Relaxed structures from a DFT study of interstitial O near the interface of amorphous Al2O3 on amorphous InGaZn4O7

They can include metastable forms and reference structures, such as a clean host or a free molecule. Learned potentials proposed many of the starting structures, and made any amorphous part.

A periodic cell (Al52Ga11In11O156Zn44, charge +1, net moment 1 μB), relaxed in r2SCAN:
274
Lattice="11 0 0 0 11 0 0 0 25.5228" pbc="T T T"
Zn 3.506 4.366 0.042
O 5.406 3.703 0.077
Zn 0.648 1.437 0.176
O 8.543 7.703 0.212
Al 10.587 4.593 0.398
Zn 2.223 6.897 0.402
Zn 5.077 8.668 0.398
Ga 6.651 0.455 0.537
In 7.5 5.805 0.629
Zn 10.486 7.808 0.573
O 7.013 9.683 0.612
O 3.193 8.822 0.839
Zn 8.64 2.291 1.394
O 3.972 1.736 1.53
O 2.987 5.559 1.476
O 5.998 7.182 1.451
O 10.472 1.547 1.809
O 7.734 3.982 2.021
O 6.906 1.344 2.133
In 7.744 8.422 2.148
In 5.668 3.129 2.199
O 10.801 4.455 2.187
O 0.878 7.53 2.163
Zn 4.457 6.484 2.391
Zn 1.351 5.638 2.617
O 8.729 6.612 2.636
Zn 2.358 8.832 2.662
Zn 10.722 10.853 2.695
Ga 3.095 0.921 2.926
O 9.559 9.342 2.958
O 1.689 10.657 2.969
Zn 0.342 2.729 3.185
O 4.898 4.828 3.304
In 8.943 4.783 3.623
Zn 10.469 7.64 3.563
O 2.209 2.401 3.726
O 3.82 7.872 3.653
O 6.98 9.595 3.681
Zn 6.325 0.597 3.844
O 4.402 10.958 3.805
O 5.477 2.465 4.357
Zn 5.288 8.929 4.426
O 1.975 5.443 4.477
In 3.446 3.809 4.64
Ga 8.7 10.022 4.598
O 10.209 3.334 4.728
O 10.322 0.178 4.751
Zn 5.76 5.736 4.809
O 0.97 8.388 4.865
O 9.968 6.288 5.084
Zn 2.636 7.281 5.111
Zn 1.093 10.356 5.063
O 7.574 4.987 5.26
O 7.725 0.458 5.361
O 6.371 7.364 5.585
Zn 4.298 0.522 5.668
In 0.39 4.809 5.763
O 8.949 8.646 5.803
Zn 9.465 1.579 5.899
Ga 8.159 6.852 5.909
In 6.462 3.222 6.135
O 4.67 4.632 6.076
O 2.448 0.211 6.17
O 5.124 9.771 6.177
O 1.855 3.557 6.643
In 10.787 7.968 6.602
O 3.337 7.755 6.859
Zn 6.679 10.819 6.9
O 5.409 1.455 7.012
Zn 1.548 1.633 7.015
O 8.207 2.463 7.14
Zn 5.394 8.197 7.259
O 0.628 6.178 7.424
Zn 2.796 9.609 7.438
O 10.718 1.491 7.565
O 0.805 9.447 7.573
O 8.751 6.888 7.736
Zn 4.708 5.116 7.948
O 6.301 4.064 8.179
Zn 2.381 6.806 8.229
O 6.745 9.563 8.396
Zn 9.761 2.885 8.549
Ga 2.014 3.836 8.501
O 5.627 6.754 8.513
Zn 4.27 1.2 8.567
Zn 0.068 10.861 8.633
Zn 7.039 2.378 8.78
Zn 7.336 5.642 8.842
O 2.588 2.114 8.867
Zn 10.282 5.746 8.922
O 3.892 10.308 8.914
O 3.154 5.129 9.1
In 8.399 8.514 9.153
O 8.827 4.493 9.32
O 0.428 4.02 9.39
O 9.516 10.187 9.666
O 5.733 1.431 9.908
O 2.423 7.736 9.859
O 8.595 2.078 10.061
Zn 5.716 10.243 10.061
O 1.191 0.006 10.246
O 10.44 7.194 10.205
O 7.54 7.084 10.402
Zn 5.529 7.287 10.379
In 2.867 9.634 10.693
Ga 8.58 0.411 10.816
In 2.18 1.73 10.974
Ga 1.086 7.302 11.016
Ga 8.453 3.714 11.102
Zn 3.478 5.145 11.22
O 4.802 8.863 11.227
O 6.63 3.956 11.307
O 7.199 10.373 11.312
Ga 5.444 2.518 11.369
Zn 0.436 4.436 11.358
Zn 10.805 10.035 11.396
O 3.736 3.223 11.463
Zn 8.995 6.981 11.722
O 3.533 0.345 11.792
O 9.632 4.986 11.812
O 4.957 6.179 11.93
O 1.713 5.819 12.018
O 1.208 8.848 12.002
O 0.752 2.704 12.136
O 9.795 0.471 12.178
O 9.422 8.702 12.589
Zn 6.508 5.359 12.744
O 8.48 2.69 12.865
Zn 4.762 7.882 12.986
Zn 7.757 9.608 13.006
O 5.684 1.668 13.1
Ga 10.213 2.037 13.124
Al 4.163 0.586 13.398
O 8.038 6.299 13.587
Zn 0.024 8.637 13.659
Zn 9.7 5.344 13.775
O 3.033 7.605 13.864
Zn 4.351 3.334 14.047
Al 2.017 6.148 13.996
Ga 7.144 2.48 14.108
Zn 1.608 2.756 14.118
O 6.37 8.361 14.086
O 3.236 1.741 14.242
O 2.769 4.512 14.186
O 0.224 6.736 14.194
O 6.222 4.138 14.296
O 4.259 10.04 14.318
O 0.242 1.305 14.403
O 10.558 3.787 14.357
O 7.265 10.652 14.593
O 1.251 9.669 14.777
Al 2.877 8.99 14.943
Al 7.611 7.37 14.966
Al 5.817 9.807 15.242
Al 0.41 0.041 15.526
O 7.802 1.924 15.763
O 9.095 7.901 15.824
O 1.834 6.097 15.93
Al 8.156 0.22 15.974
Al 5.923 4.841 16.036
O 4.38 5.796 15.991
Al 0.2 6.804 16.037
O 9.762 10.498 15.973
O 4.663 3.338 16.131
Al 10.791 3.846 16.08
Al 2.981 4.545 16.095
O 1.531 3.321 16.198
O 6.893 6.413 16.234
O 5.406 0.218 16.513
O 10.13 5.486 16.564
O 3.188 8.56 16.616
O 6.334 8.899 16.688
O 7.427 4.196 16.931
O 1.051 0.524 17.013
Al 9.769 9.034 16.977
Al 4.953 1.863 17.058
O 0.376 8.276 17.079
O 9.896 2.898 17.19
Al 1.679 2.043 17.449
Al 3.535 6.575 17.417
Al 8.012 2.605 17.519
Al 8.552 5.429 17.501
O 7.769 10.968 17.71
O 3.368 1.61 17.813
Al 6.438 7.476 17.819
O 3.033 4.835 17.866
Al 1.949 8.792 17.894
Al 6.108 10.241 17.952
O 6.236 2.385 18.228
O 5.054 6.544 18.444
O 7.813 6.632 18.583
O 2.461 7.306 18.642
O 9.522 9.443 18.693
O 1.133 2.966 18.852
O 8.868 1.876 19.038
O 9.166 4.555 19.034
O 2.243 10.163 19.009
Al 3.438 0.444 19.111
Al 10.248 3.083 19.05
O 5.983 8.825 19.09
O 5.157 0.146 19.244
Al 8.93 0.125 19.231
Al 2.516 4.24 19.406
Al 5.747 3.118 19.763
O 3.985 3.297 20.004
O 1.149 5.313 20.034
O 6.498 4.7 20.088
Al 8.217 5.592 20.143
Al 5.203 5.918 20.099
Al 10.008 8.468 20.074
O 0.74 8.42 20.203
O 10.742 0.241 20.37
Al 2.067 6.972 20.351
O 9.417 6.921 20.473
O 3.005 1.284 20.648
O 3.556 5.654 20.642
Al 5.025 8.639 20.587
Al 1.169 10.103 20.599
O 7.757 10.84 20.558
Al 6.091 0.341 20.833
O 10.545 3.044 20.892
O 3.304 8.326 21.02
O 5.743 2.02 21.167
O 5.854 7.163 21.211
O 2.462 0.125 21.335
Al 0.586 4.372 21.383
O 9.441 9.125 21.628
O 5.245 10.025 21.648
Al 10.702 1.471 21.696
Al 3.997 2.545 21.783
O 2.186 3.732 22.035
O 8.396 5.505 22.021
O 1.805 6.621 22.153
Al 9.035 7.27 22.19
Al 8.416 10.469 22.232
O 9.198 1.124 22.53
Al 3.275 5.305 22.503
O 0.89 10.005 22.623
O 4.63 4.008 22.782
Al 2.978 8.028 22.786
O 6.833 0.266 23.017
O 0.945 1.684 22.996
O 10.823 4.735 22.973
Al 2.191 0.309 23.113
Al 5.966 7.157 23.102
O 7.643 7.828 23.069
O 3.836 1.24 23.17
O 4.2 6.777 23.181
Al 8.944 4.536 23.343
O 10.41 7.447 23.323
O 7.53 3.34 23.388
Al 5.082 10.467 23.419
Al 7.866 1.623 23.566
Al 10.587 9.236 23.571
O 3.319 9.709 23.57
Al 0.807 6.335 23.681
Al 1.464 3.356 23.785
Al 5.972 4.13 23.939
O 8.949 9.907 23.926
O 2.24 5.09 24.09
O 5.781 8.8 24.112
O 6.454 5.79 24.229
O 1.923 7.794 24.268
Al 7.69 8.83 24.576
O 2.683 2.766 24.964
Al 2.108 9.448 25.048
O 2.134 0.291 25.102
O 5.079 0.268 25.123
O 0.179 3.184 25.098
O 9.018 4.777 25.114
Al 3.681 1.38 25.246
O 8.003 1.446 25.29
O 0.284 9.418 25.278
O 0.326 6.11 25.471

A periodic cell (Al52Ga11In11O156Zn44, charge -1, net moment 1 μB), relaxed in r2SCAN:
274
Lattice="11 0 0 0 11 0 0 0 25.5228" pbc="T T T"
Zn 3.558 4.389 0.047
O 2.169 0.309 0.054
Al 3.612 1.335 0.057
Zn 0.538 1.311 0.201
O 5.519 3.928 0.187
O 8.543 7.753 0.172
Al 10.671 4.56 0.343
Zn 5.072 8.634 0.348
Zn 2.254 6.942 0.352
Zn 10.503 7.903 0.426
Ga 6.624 0.496 0.503
In 7.535 5.816 0.649
O 6.98 9.724 0.572
O 3.196 8.825 0.786
Zn 8.605 2.296 1.425
O 5.992 7.201 1.425
O 2.98 5.595 1.454
O 3.961 1.863 1.713
O 10.411 1.549 1.84
O 6.86 1.356 2.119
O 7.752 3.975 2.075
O 10.843 4.46 2.137
O 0.852 7.603 2.096
In 7.732 8.452 2.113
In 5.694 3.194 2.278
Zn 4.451 6.519 2.384
Zn 1.334 5.704 2.575
O 8.677 6.602 2.574
Zn 2.35 8.886 2.617
Zn 10.719 10.888 2.8
O 9.527 9.366 2.954
Ga 3.043 0.945 3.054
O 1.669 10.668 3.058
Zn 0.325 2.772 3.166
O 4.862 4.878 3.332
Zn 10.465 7.679 3.527
In 8.936 4.817 3.639
O 3.785 7.907 3.627
O 6.941 9.578 3.655
Zn 6.306 0.617 3.846
O 2.155 2.429 3.802
O 4.399 10.978 3.826
O 5.483 2.508 4.389
O 1.939 5.463 4.444
Zn 5.25 8.957 4.444
Ga 8.641 10.015 4.6
O 10.196 3.365 4.71
In 3.416 3.845 4.672
O 10.279 0.163 4.795
Zn 5.731 5.754 4.84
O 0.911 8.369 4.85
O 9.944 6.3 5.043
Zn 2.594 7.3 5.078
Zn 1.022 10.318 5.217
O 7.557 5.013 5.278
O 7.665 0.44 5.354
O 6.349 7.384 5.577
Zn 4.307 0.541 5.698
In 0.373 4.825 5.754
O 8.916 8.64 5.797
Zn 9.439 1.577 5.913
Ga 8.125 6.861 5.917
O 4.643 4.66 6.102
O 2.453 0.25 6.168
In 6.454 3.24 6.179
O 5.06 9.764 6.209
O 1.844 3.586 6.647
In 10.747 7.954 6.606
O 3.269 7.728 6.83
Zn 6.649 10.799 6.912
O 5.409 1.464 7.043
Zn 1.538 1.654 7.017
O 8.212 2.478 7.139
Zn 5.369 8.16 7.254
O 0.583 6.173 7.424
O 0.786 9.517 7.435
Zn 2.846 9.607 7.394
O 10.721 1.495 7.584
O 8.746 6.894 7.737
Zn 4.688 5.121 7.985
O 6.26 4.044 8.208
Zn 2.357 6.795 8.222
O 6.765 9.602 8.42
Zn 9.722 2.881 8.54
Ga 1.994 3.836 8.514
O 5.602 6.76 8.542
Zn 4.253 1.192 8.583
Zn 0.072 10.852 8.627
Zn 7.008 2.356 8.786
O 2.568 2.112 8.867
Zn 7.308 5.63 8.856
Zn 10.25 5.737 8.939
O 3.862 10.303 8.917
O 3.121 5.133 9.122
In 8.358 8.508 9.176
O 8.801 4.48 9.345
O 0.402 4.019 9.386
O 9.532 10.152 9.664
O 2.351 7.742 9.841
O 5.712 1.394 9.931
O 8.572 2.054 10.065
Zn 5.699 10.225 10.068
O 10.429 7.162 10.241
O 1.176 10.976 10.249
O 7.535 7.071 10.431
Zn 5.529 7.272 10.405
In 2.852 9.611 10.686
Ga 8.564 0.375 10.793
In 2.158 1.701 10.976
Ga 1.075 7.274 11.05
Ga 8.434 3.693 11.109
Zn 3.471 5.109 11.243
O 4.77 8.839 11.241
O 6.611 3.912 11.344
O 7.204 10.324 11.312
Ga 5.415 2.482 11.384
O 3.709 3.186 11.435
Zn 0.411 4.418 11.351
Zn 10.788 9.993 11.403
O 3.512 0.315 11.795
O 9.615 4.957 11.843
Zn 8.982 6.952 11.755
O 4.949 6.14 11.95
O 1.703 5.775 12.026
O 1.198 8.824 12.031
O 0.717 2.68 12.112
O 9.767 0.433 12.164
O 9.411 8.666 12.628
Zn 6.473 5.301 12.784
O 8.481 2.678 12.883
Zn 4.759 7.853 12.989
Zn 7.749 9.594 13.023
O 5.656 1.63 13.112
Ga 10.202 1.99 13.095
Al 4.134 0.537 13.404
O 8.009 6.235 13.614
Zn 0.015 8.608 13.691
Zn 9.678 5.276 13.809
O 3.014 7.531 13.84
Al 2.015 6.063 14.017
Ga 7.133 2.428 14.113
Zn 4.337 3.245 14.132
O 6.357 8.359 14.087
O 3.191 1.675 14.241
Zn 1.582 2.724 14.152
O 2.767 4.433 14.202
O 0.224 6.698 14.202
O 0.245 1.242 14.34
O 6.192 4.074 14.341
O 4.232 9.996 14.336
O 10.607 3.757 14.404
O 7.224 10.669 14.587
O 1.255 9.648 14.813
Al 2.86 8.913 14.915
Al 7.56 7.329 14.966
Al 5.794 9.814 15.271
Al 0.374 0.026 15.521
O 7.864 1.918 15.742
O 9.014 7.853 15.84
O 1.806 5.959 15.938
O 9.729 10.417 15.9
Al 8.153 0.203 15.963
O 4.352 5.703 16.039
Al 0.216 6.725 16.03
Al 10.841 3.802 16.131
Al 5.922 4.81 16.065
O 4.589 3.246 16.185
Al 2.988 4.453 16.175
O 6.759 6.434 16.214
O 1.562 3.248 16.288
O 5.399 0.225 16.528
O 3.132 8.345 16.539
O 10.155 5.444 16.591
O 6.313 8.935 16.715
O 7.476 4.213 16.905
O 0.821 0.646 17.012
O 0.33 8.191 17.034
Al 9.741 8.983 16.955
Al 4.877 1.796 17.179
O 9.879 2.937 17.251
Al 3.547 6.542 17.441
Al 8.006 2.584 17.501
Al 1.686 1.976 17.581
Al 8.635 5.359 17.559
O 7.788 0.038 17.7
Al 6.482 7.504 17.803
Al 1.923 8.646 17.814
O 3.323 1.412 17.959
O 3.099 4.766 17.962
Al 6.108 10.284 18.005
O 6.229 2.485 18.17
O 7.827 6.592 18.532
O 5.041 6.684 18.484
O 2.378 7.19 18.634
O 9.513 9.451 18.663
O 1.898 10.12 18.721
O 1.133 2.949 18.947
O 4.132 9.377 18.877
O 8.817 1.926 19.075
Al 10.235 3.082 19.112
O 9.194 4.581 19.124
Al 3.455 0.046 19.165
Al 8.962 0.166 19.228
O 6.334 8.887 19.163
O 5.312 0.397 19.276
Al 2.53 4.211 19.517
Al 5.774 3.118 19.733
O 3.981 3.136 20.117
O 6.452 4.745 20.062
O 1.12 5.304 20.076
Al 5.174 5.976 20.102
Al 9.979 8.511 20.069
Al 8.173 5.632 20.15
O 0.696 8.39 20.214
O 10.669 0.282 20.291
Al 1.992 6.983 20.362
Al 4.922 8.72 20.415
Al 1.144 10.146 20.403
O 9.302 7.008 20.476
O 7.823 10.871 20.586
O 2.555 0.249 20.746
O 3.557 5.581 20.652
Al 6.162 0.394 20.852
O 10.534 3.043 20.96
O 3.234 8.298 21.052
O 5.974 2.131 21.198
O 5.776 7.237 21.179
Al 0.558 4.389 21.44
O 5.262 10.039 21.585
Al 10.742 1.444 21.691
O 9.514 9.188 21.664
Al 4.306 2.628 21.838
O 8.355 5.553 22.033
O 2.165 3.781 22.06
O 1.796 6.588 22.177
Al 9.011 7.305 22.199
Al 8.422 10.504 22.24
O 0.926 10.086 22.378
Al 2.376 0.285 22.523
Al 3.259 5.329 22.524
O 9.249 1.152 22.578
O 3.963 1.156 22.761
O 4.692 4.083 22.837
Al 2.951 8.05 22.78
O 1.107 1.606 22.91
O 6.837 0.32 22.998
O 10.756 4.817 22.985
Al 5.937 7.253 23.042
O 7.613 7.943 23.005
O 4.185 6.811 23.207
Al 8.934 4.587 23.348
O 10.41 7.493 23.306
Al 5.057 10.574 23.335
O 7.532 3.391 23.419
Al 10.608 9.315 23.378
O 3.244 9.851 23.506
Al 7.88 1.672 23.558
Al 0.785 6.341 23.676
Al 1.653 3.238 23.773
O 8.957 9.949 23.912
Al 6.022 4.242 24.003
O 2.263 5.074 24.13
O 5.732 8.887 24.068
O 6.521 5.904 24.197
O 1.905 7.869 24.244
Al 7.683 8.889 24.544
O 3.018 2.724 24.78
Al 2.108 9.577 25.02
O 5.037 0.415 25.074
O 0.379 3.135 25.098
O 9.056 4.726 25.139
O 0.282 9.553 25.106
O 7.998 1.479 25.286
O 0.325 6.136 25.449

A periodic cell (Al52Ga11In11O156Zn44, charge -1, net moment 1 μB), relaxed in r2SCAN:
274
Lattice="11 0 0 0 11 0 0 0 25.5228" pbc="T T T"
O 2.143 0.316 0.037
Al 3.586 1.34 0.049
Zn 3.544 4.386 0.053
Zn 0.52 1.331 0.182
O 5.503 3.94 0.19
O 8.527 7.772 0.163
Al 10.651 4.581 0.338
Zn 2.264 6.921 0.307
Zn 5.055 8.635 0.335
Zn 10.489 7.917 0.449
Ga 6.59 0.502 0.488
O 6.952 9.73 0.555
In 7.519 5.831 0.65
O 3.176 8.824 0.769
Zn 8.582 2.296 1.41
O 5.972 7.212 1.421
O 2.967 5.604 1.453
O 3.943 1.865 1.705
O 10.397 1.56 1.825
O 6.838 1.352 2.108
O 7.745 3.974 2.072
O 10.832 4.471 2.134
O 0.832 7.613 2.113
In 7.719 8.464 2.098
In 5.69 3.199 2.275
Zn 4.439 6.523 2.387
Zn 1.323 5.719 2.575
O 8.646 6.604 2.565
Zn 2.344 8.881 2.6
Zn 10.703 10.895 2.768
O 9.522 9.369 2.937
O 1.66 10.668 3.048
Ga 3.039 0.951 3.054
Zn 0.317 2.778 3.156
O 4.85 4.88 3.329
Zn 10.457 7.691 3.547
In 8.933 4.82 3.631
O 3.776 7.917 3.627
O 6.938 9.592 3.641
O 2.146 2.429 3.805
O 4.383 10.986 3.841
Zn 6.291 0.628 3.852
O 5.494 2.52 4.378
O 1.939 5.465 4.445
Zn 5.266 8.941 4.438
Ga 8.636 10.024 4.585
O 10.196 3.364 4.706
In 3.415 3.842 4.676
O 10.281 0.167 4.775
Zn 5.737 5.736 4.834
O 0.907 8.377 4.877
O 9.947 6.299 5.033
Zn 2.591 7.305 5.081
Zn 1.036 10.328 5.139
O 7.67 0.448 5.346
O 7.563 5.009 5.28
O 6.346 7.375 5.561
Zn 4.287 0.486 5.727
In 0.375 4.819 5.751
O 8.917 8.64 5.769
Zn 9.446 1.573 5.907
Ga 8.124 6.865 5.905
O 4.649 4.65 6.105
O 2.425 0.201 6.183
In 6.459 3.227 6.179
O 5.117 9.752 6.201
O 1.843 3.566 6.647
In 10.735 7.951 6.622
O 3.265 7.73 6.837
Zn 6.673 10.804 6.919
O 5.402 1.455 7.028
Zn 1.542 1.633 7.025
O 8.223 2.47 7.137
Zn 5.342 8.153 7.244
O 0.592 6.158 7.424
Zn 2.772 9.583 7.442
O 0.76 9.456 7.547
O 10.726 1.47 7.591
O 8.767 6.915 7.725
Zn 4.715 5.117 7.987
O 6.286 4.04 8.21
Zn 2.357 6.787 8.231
Zn 9.744 2.865 8.54
Ga 2.016 3.817 8.512
O 5.633 6.764 8.526
O 6.806 9.654 8.461
Zn 4.269 1.159 8.581
Zn 0.066 10.851 8.672
Zn 7.04 2.346 8.788
Zn 7.341 5.633 8.842
O 2.586 2.093 8.866
O 3.867 10.277 8.902
Zn 10.294 5.725 8.955
O 3.14 5.12 9.112
In 8.391 8.525 9.173
O 8.835 4.482 9.333
O 0.435 3.996 9.409
O 9.55 10.154 9.745
O 5.732 1.391 9.921
O 2.42 7.701 9.873
O 8.608 2.044 10.063
Zn 5.761 10.248 10.114
O 10.479 7.16 10.24
O 1.2 10.967 10.278
O 7.572 7.079 10.423
Zn 5.561 7.279 10.386
In 2.888 9.598 10.685
Ga 8.61 0.401 10.88
In 2.187 1.694 10.982
Ga 8.473 3.702 11.097
Ga 1.117 7.257 11.066
Zn 3.498 5.119 11.225
O 4.822 8.847 11.239
O 6.641 3.922 11.33
Ga 5.438 2.497 11.361
O 3.731 3.193 11.431
Zn 0.45 4.397 11.373
Zn 10.823 9.983 11.45
O 7.229 10.381 11.408
Zn 9.024 6.949 11.743
O 3.561 0.31 11.771
O 9.66 4.972 11.842
O 4.984 6.143 11.927
O 1.736 5.759 12.054
O 1.239 8.803 12.052
O 9.836 0.439 12.242
O 0.771 2.67 12.165
O 9.463 8.641 12.656
O 8.518 2.676 12.795
Zn 6.505 5.314 12.776
Zn 4.819 7.848 12.98
O 5.685 1.639 13.084
Zn 7.791 9.551 13.066
Ga 10.235 2.025 13.165
Al 4.189 0.519 13.379
O 8.049 6.224 13.621
Zn 0.067 8.556 13.723
Zn 9.737 5.31 13.819
O 3.077 7.499 13.834
Ga 7.17 2.472 14.029
Al 2.076 6.048 14.049
Zn 4.371 3.214 14.126
O 6.392 8.305 14.125
O 3.221 1.637 14.222
Zn 1.634 2.716 14.152
O 2.791 4.406 14.239
O 6.204 4.08 14.326
O 0.298 6.667 14.289
O 4.299 9.974 14.3
O 10.56 3.723 14.401
O 0.272 1.286 14.457
O 7.269 10.598 14.65
O 1.348 9.653 14.777
Al 2.933 8.892 14.889
Al 7.597 7.282 15
Al 5.832 9.782 15.296
Al 0.45 10.968 15.505
O 7.989 1.959 15.558
O 9.825 10.363 15.834
Al 8.304 0.267 15.873
O 8.996 7.868 15.894
O 1.927 5.962 16.009
Al 10.772 3.732 16.136
Al 5.98 4.726 16.091
O 4.429 5.64 16.072
Al 0.32 6.682 16.14
O 4.599 3.177 16.173
Al 3.041 4.392 16.196
O 1.53 3.243 16.296
O 6.909 6.318 16.279
O 3.192 8.336 16.506
O 5.315 0.144 16.575
O 10.159 5.405 16.579
O 6.158 8.842 16.747
O 7.502 4.073 16.944
O 0.412 8.209 17.049
Al 9.81 8.975 16.959
O 0.85 0.613 17.067
Al 4.865 1.748 17.212
O 9.935 2.791 17.304
Al 3.524 6.489 17.416
Al 8.009 2.388 17.547
Al 8.556 5.37 17.507
O 8.049 0.439 17.59
Al 1.649 2.054 17.631
Al 6.478 7.493 17.886
Al 2.146 8.745 17.892
O 3.267 1.453 17.956
O 3.111 4.708 17.983
Al 5.527 10.019 18.037
O 6.187 2.432 18.193
O 5.011 6.661 18.494
O 7.812 6.583 18.584
O 2.376 7.182 18.619
O 9.461 9.499 18.633
O 1.635 10.329 18.594
O 3.861 9.448 18.751
O 1.116 2.96 19.021
O 9.238 4.647 19.075
Al 3.336 0.127 19.182
Al 8.922 0.269 19.218
Al 10.194 3.132 19.16
O 6.262 8.857 19.182
O 5.179 0.37 19.279
O 8.748 2.061 19.265
Al 2.539 4.221 19.566
Al 5.788 3.109 19.741
Al 9.937 8.526 20.018
O 3.978 3.119 20.142
O 6.455 4.731 20.072
O 1.111 5.339 20.062
Al 8.202 5.627 20.139
Al 5.171 5.957 20.113
O 0.684 8.47 20.156
O 10.593 0.376 20.3
Al 1.962 7.001 20.34
Al 4.868 8.712 20.374
Al 0.987 10.223 20.428
O 9.358 6.996 20.476
O 7.78 10.878 20.555
O 2.458 0.22 20.734
O 3.549 5.564 20.663
Al 6.115 0.364 20.789
O 10.5 3.132 21.01
O 3.207 8.288 21.025
O 5.969 2.097 21.197
O 5.736 7.232 21.186
Al 0.537 4.472 21.453
O 9.478 9.205 21.622
O 5.212 10.031 21.559
Al 10.679 1.527 21.71
Al 4.328 2.619 21.846
O 8.337 5.575 22.022
O 2.125 3.823 22.063
O 1.758 6.606 22.164
Al 8.996 7.333 22.179
Al 8.386 10.521 22.209
O 0.856 10.121 22.376
Al 2.322 0.293 22.526
Al 3.24 5.335 22.527
O 9.197 1.176 22.575
O 3.916 1.15 22.733
O 4.675 4.08 22.846
Al 2.926 8.056 22.762
O 1.071 1.633 22.905
O 6.802 0.305 23.004
O 10.731 4.873 23.004
Al 5.913 7.264 23.028
O 7.591 7.957 22.99
O 4.154 6.821 23.208
Al 8.907 4.612 23.343
O 10.381 7.529 23.303
Al 5.029 10.572 23.311
O 7.504 3.412 23.415
Al 10.57 9.338 23.392
Al 7.823 1.683 23.542
O 3.198 9.855 23.483
Al 0.748 6.376 23.675
Al 1.632 3.262 23.767
O 8.929 9.966 23.89
Al 6.004 4.261 24.008
O 2.251 5.098 24.139
O 5.698 8.892 24.051
O 6.499 5.923 24.196
O 1.874 7.883 24.23
Al 7.66 8.903 24.527
O 2.995 2.731 24.771
Al 2.081 9.58 25.015
O 5.003 0.42 25.055
O 0.36 3.158 25.09
O 9.034 4.743 25.137
O 0.256 9.566 25.114
O 7.956 1.494 25.271
O 0.306 6.16 25.453
